First-principles data

compound & space group & experimental value & theory & result \\
\hline
AgAlGeSe4 & I-4, No. 82 & - & r2SCAN+rVV10 & crystallographic density Dx 4.88 g/cm3; E_hull (compound itself excluded from the hull) 3 meV per atom; cohesion energy 3.64 eV atom⁻¹ \\
LiBaIn2I5 & Cmc21, No. 36 & - & r2SCAN+rVV10 & crystallographic density Dx 4.89 g/cm3; E_hull (compound itself excluded from the hull) 33 meV per atom; cohesion energy 3.00 eV atom⁻¹ \\
LuCuGa3 & P4/nmm, No. 129 & - & DFT-r2SCAN & crystallographic density Dx 8.62 g/cm3; E_hull (compound itself excluded from the hull) 32 meV per atom; cohesion energy 3.76 eV atom⁻¹; density of states at the Fermi energy 0.18 per eV per atom \\
Tl5Se2Br & I4/mcm, No. 140 & - & r2SCAN+rVV10 & crystallographic density Dx 8.71 g/cm3; E_hull (compound itself excluded from the hull) -13 meV per atom; cohesion energy 2.90 eV atom⁻¹ \\
cubic Laves phase CuBe2 & - & - & DFT-r2SCAN & crystallographic density Dx 5.12 g/cm3; E_hull (compound itself excluded from the hull) -33 meV per atom; cohesion energy 3.98 eV atom⁻¹; density of states at the Fermi energy 0.15 per eV per atom \\
NaSr3NbO6 & R-3c, No. 167 & - & DFT-r2SCAN & crystallographic density Dx 4.93 g/cm3; E_hull (compound itself excluded from the hull) -36 meV per atom; cohesion energy 5.70 eV atom⁻¹ \\
cotunnite-type SrCl2 & Pnma, No. 62 & SrCl2 (Fm-3m): cohesive energy 295.9 kcal/mol; SrCl2 (cubic, Fm-3m): density 3.052 g/cm³ (298 K) & r2SCAN+rVV10 & crystallographic density Dx 3.47 g/cm3; E_hull (compound itself excluded from the hull) -278 meV per atom; cohesion energy 4.45 eV atom⁻¹ \\
Rb2PtI6 & Fm-3m & - & r2SCAN+rVV10 & crystallographic density Dx 5.36 g/cm3; E_hull (compound itself excluded from the hull) -56 meV per atom; cohesion energy 2.74 eV atom⁻¹ \\
hexagonal antiperovskite Ba3BiN & - & - & r2SCAN+rVV10 & crystallographic density Dx 6.30 g/cm3; E_hull (compound itself excluded from the hull) -160 meV per atom; cohesion energy 3.89 eV atom⁻¹ \\
ScHf2S6 & R-3m, No. 166 & - & DFT-r2SCAN & crystallographic density Dx 4.73 g/cm3; E_hull (compound itself excluded from the hull) 141 meV per atom; cohesion energy 5.51 eV atom⁻¹; density of states at the Fermi energy 0.23 per eV per atom \\
BaSb2O6 & P-31m, No. 162 & - & DFT-r2SCAN & crystallographic density Dx 5.56 g/cm3; E_hull (compound itself excluded from the hull) -155 meV per atom; cohesion energy 4.76 eV atom⁻¹ \\
LiAgO2 & C2/m & - & r2SCAN+rVV10 & crystallographic density Dx 5.75 g/cm3; E_hull (compound itself excluded from the hull) 27 meV per atom; cohesion energy 3.51 eV atom⁻¹ \\
alpha-MgH2 & P42/mnm & density 1.42 g/cm³ (β, rutile, from unit cell), cohesive energy 658.3 kJ/mol (enthalpy of atomisation at 298 K) & DFT-r2SCAN & crystallographic density Dx 1.45 g/cm3; E_hull (compound itself excluded from the hull) -265 meV per atom; cohesion energy 2.39 eV atom⁻¹ \\
RbSnBrCl2 & Pnma & - & r2SCAN+rVV10 & crystallographic density Dx 3.89 g/cm3; E_hull (compound itself excluded from the hull) -6 meV per atom; cohesion energy 3.26 eV atom⁻¹ \\
CuScTe2 & I-42d, No. 122 & - & DFT-r2SCAN & crystallographic density Dx 4.97 g/cm3; E_hull (compound itself excluded from the hull) 180 meV per atom; cohesion energy 3.87 eV atom⁻¹ \\
LaIr3B2 & P6/mmm, No. 191 & - & r2SCAN+rVV10 & crystallographic density Dx 14.82 g/cm3; E_hull (compound itself excluded from the hull) 24 meV per atom; cohesion energy 7.31 eV atom⁻¹; density of states at the Fermi energy 0.31 per eV per atom \\
Ta3Ru2CuSn3 & Cc & - & DFT-r2SCAN & crystallographic density Dx 11.15 g/cm3; E_hull (compound itself excluded from the hull) 72 meV per atom; cohesion energy 5.73 eV atom⁻¹ \\
M'-DyTaO4 & - & - & DFT-r2SCAN & crystallographic density Dx 9.24 g/cm3; E_hull (compound itself excluded from the hull) -71 meV per atom \\
PdBe3Al2 & R-3m, No. 166 & - & DFT-r2SCAN & crystallographic density Dx 4.50 g/cm3; E_hull (compound itself excluded from the hull) 68 meV per atom; cohesion energy 4.08 eV atom⁻¹; density of states at the Fermi energy 0.25 per eV per atom \\
ThIrTe & P4/nmm, No. 129 & - & r2SCAN+rVV10 & crystallographic density Dx 11.88 g/cm3; E_hull (compound itself excluded from the hull) 145 meV per atom; cohesion energy 6.48 eV atom⁻¹; density of states at the Fermi energy 0.42 per eV per atom \\
Ni2Cu3Al6 & P-3m1, No. 164 & - & DFT-r2SCAN & crystallographic density Dx 5.38 g/cm3; E_hull (compound itself excluded from the hull) 20 meV per atom; cohesion energy 4.27 eV atom⁻¹; density of states at the Fermi energy 0.27 per eV per atom \\
Ca2SiSe4 & Pnma & - & DFT-r2SCAN & crystallographic density Dx 3.54 g/cm3; E_hull (compound itself excluded from the hull) 1 meV per atom; cohesion energy 4.26 eV atom⁻¹ \\
Si & - & density 2.33 g/cm³ (bulk), cohesive energy 4.64 eV per atom (diamond) & DFT-r2SCAN & crystallographic density Dx 2.31 g/cm3; E_hull (compound itself excluded from the hull) 0 meV per atom; cohesion energy 4.67 eV atom⁻¹ \\
Tl2GaAlTe4 & I-42m & - & r2SCAN+rVV10 & crystallographic density Dx 6.85 g/cm3; E_hull (compound itself excluded from the hull) 1 meV per atom; cohesion energy 3.18 eV atom⁻¹ \\
CuRhSnS4 & Imma & - & DFT-r2SCAN & crystallographic density Dx 5.25 g/cm3; E_hull (compound itself excluded from the hull) -62 meV per atom; cohesion energy 4.08 eV atom⁻¹ \\
Cs3LuAs2 & Pccm, No. 49 & - & r2SCAN+rVV10 & crystallographic density Dx 4.84 g/cm3; E_hull (compound itself excluded from the hull) 1 meV per atom; cohesion energy 3.05 eV atom⁻¹ \\
Lu2Zr3Pt3 & Ama2, No. 40 & - & DFT-r2SCAN & crystallographic density Dx 12.19 g/cm3; cohesion energy 6.34 eV atom⁻¹; density of states at the Fermi energy 1.032 per eV per atom \\
GaSbO4 & P-421m, No. 113 & GaSbO4 (tetragonal, P42/mnm): density 6.57 g/cm³ (powder, from lattice parameters, X-ray density) & optB86b-vdW & crystallographic density Dx 6.39 g/cm3; E_hull (compound itself excluded from the hull) -92 meV per atom \\
Cs2Cd2O3 & C2/m, No. 12 & - & r2SCAN+rVV10 & crystallographic density Dx 6.06 g/cm3; E_hull (compound itself excluded from the hull) 3 meV per atom; cohesion energy 3.13 eV atom⁻¹ \\
brucite Mg(OH)2 & P-3m1, No. 164 & density 2.4 g/cm³ (brucite, synthetic), cohesive energy 2005.9 kJ/mol (298.15 K, atomisation enthalpy at 298 K) & DFT-r2SCAN & crystallographic density Dx 2.42 g/cm3; cohesion energy 4.28 eV atom⁻¹ \\
PaUAs4 & P21/m, No. 11 & - & DFT-r2SCAN & crystallographic density Dx 9.46 g/cm3; E_hull (compound itself excluded from the hull) 62 meV per atom; cohesion energy 4.80 eV atom⁻¹; density of states at the Fermi energy 0.37 per eV per atom \\
ScGaS3 & Cmc21, No. 36 & - & r2SCAN+rVV10 & crystallographic density Dx 3.22 g/cm3; E_hull (compound itself excluded from the hull) 13 meV per atom; cohesion energy 4.80 eV atom⁻¹ \\